According to BEEF-vdW, Hf at the Ti position in Ni3Sn-type Ti3In (1 out of 18) has an electronic density of states near the Fermi level (within about 0.4 eV) of 1.301 states/eV per atom. According to HSE06, neutral C in an interstitial position in cubic RhCu7 in Fm-3m (calculated in a cell of 32 atoms) has an electronic density of states near the Fermi level (within about 0.4 eV) of 0.227 states/eV per atom. According to PBEsol, tetragonal La4Si2Sb in I-42d has an electronic density of states near the Fermi level (within about 0.4 eV) of 0.702 states/eV per atom. According to r2SCAN-L, a neutral Pt vacancy (site 2 of 4) in tetragonal Ta2Pt9Ag in P4/mmm (calculated in a cell of 24 atoms) has an electronic density of states near the Fermi level (within about 0.4 eV) of 0.414 states/eV per atom. At the PBEsol level, Zn at the Sn position in tetragonal WNi9Sn2 in P4/mmm (1 out of 8) shows an electronic density of states near the Fermi level (within about 0.4 eV) of 0.730 states/eV per atom. At the r2SCAN level, Li substituting for Pd in Pt5Pd in P4/mmm (1 in 4) shows an electronic density of states near the Fermi level (within about 0.4 eV) of 1.365 states/eV per atom. At the N12 level, triclinic Ta7VC8 in P-1 shows an electronic density of states near the Fermi level (within about 0.4 eV) of 0.360 states/eV per atom. At the AM05 level, AlB2-type YB2 shows an electronic density of states near the Fermi level (within about 0.4 eV) of 0.341 states/eV per atom. At the HSE12s level, tetragonal Zr4GeSi in P4/mcc shows an electronic density of states near the Fermi level (within about 0.4 eV) of 0.415 states/eV per atom. According to LDA, hexagonal Ca5Ir3O12 in P-62m has an electronic density of states near the Fermi level (within about 0.4 eV) of 0.542 states/eV per atom. At the PBEsol level, a neutral Co-on-Nb antisite defect in cubic NbCo2Cu in Fm-3m (calculated in a cell of 32 atoms) shows an electronic density of states near the Fermi level (within about 0.4 eV) of 0.786 states/eV per atom, a spin polarization around the Fermi energy of -16.68 %, a net spin magnetisation per cell of 3.931 μB and a highest spin magnetic moment among all atomic sites of 1.887 μB. At the r2SCAN level, P substituting for Te in Sn3AsTe2 in P-1 (1 in 12) shows an electronic density of states near the Fermi level (within about 0.4 eV) of 0.429 states/eV per atom. According to r2SCAN, a neutral W-on-Hf antisite (site 2 of 3) in Hf3W3C4Si2 in P3m1 (48-atom cell) (remark: doubtful: the cells may differ in a second way, such as a distortion that only some of them made, so their differences needn't come from the stated change) has an electronic density of states near the Fermi level (within about 0.4 eV) of 0.356 states/eV per atom. According to PBEsol, Ta at the Y position in hexagonal YIr2 in P6_3/mmc (dopant: Ta, 25%) has an electronic density of states near the Fermi level (within about 0.4 eV) of 0.692 states/eV per atom. At the r2SCAN+D3(BJ) level, Ga at the Au position (next to 4 Ag and 8 Au) in tetragonal Au5Ag4 in I4/mmm (1 out of 15) (remark: doubtful) shows an electronic density of states near the Fermi level (within about 0.4 eV) of 0.295 states/eV per atom. At the vdW-DF2 level, Bi at the Ga position in MAX-phase V2GaC (1 out of 8) shows an electronic density of states near the Fermi level (within about 0.4 eV) of 0.784 states/eV per atom.